First-principles data

With PET-OMat-S (machine-learned potential), we obtain for CaMnSSe (No. 160) (remark: not the ground state) a formation energy from the elements of -1.23 eV per atom. Calculations on LiSb2GaSe5 (P3m1) with PW91 (remark: doubtful: it includes the strain energy of another functional's geometry) yield a formation energy from the elements of -0.45 eV per atom. Calculations on Pb2SSe (No. 166) with rev-vdW-DF2 (remark: doubtful: it includes the strain energy of another functional's geometry) yield a formation energy from the elements of -0.63 eV per atom. Calculations on TaNbTe8 (No. 89) with LAK yield a formation energy from the elements of -0.23 eV per atom.